DFT results

## CaGe4O9 in No. 5
r²SCAN results
interband spacing to the next-higher band at the electron band edge: 2.86 eV
minimum energy spacing between the highest and second-highest valence bands near the band edge: 0.02 eV
minimum eigenvalue of the hole effective-mass tensor: 3.92 mₑ
maximum eigenvalue of the hole effective-mass tensor: 24.38 mₑ
energy separation between the VBM and the opposite-spin valence band edge: 0.00 eV
energy separation between the highest and second-highest valence bands at the VBM k-point: 0.30 eV